DFT results

GAM run on Ag3VS3Se [R3m], Pb-for-Ag substitution, 1 in 12 (remark: doubtful) finished: calculated widest gap near the Fermi level = 0.587 eV
DFT-HSE06 run on Au3In3Sn2 [Pmm2], (110) surface, 4.8 Å film (remark: doubtful: it includes the strain energy of another functional's geometry) finished: surface energy = 0.43 J/m²
DFT-PBEsol run on intermetallic La2Ni [C2/m], (110) surface plane, 3.5 Å film finished: density of states within about 0.2 eV of the Fermi level = 1.370 states/eV per atom
DFT-PBEsol run on iron germanide Fe3Ge [Pm-3m], Sb-for-Ge substitution, 1 in 8 finished: density of states within about 0.4 eV of the Fermi level = 1.004 states/eV per atom, spin polarisation near the Fermi level = -52.11 %, largest spin moment on one atom = 2.121 μB